Computed values

Formula  Case  Functional  Remark  d(N–N) [Å]  Highest harmonic vibrational frequency of the defect atoms (host fixed) [cm-1]  Mean QTAIM charge of those N atoms [e]
an interstitial N2 molecule in amorphous In-Ga oxide (In:Ga = 3:1)  charge 0, as an N2 molecule, with N bonded to In at 2.41 Å, and N bonded to no metal  r²SCAN  a learned potential made the glass  1.098  2335  -0.08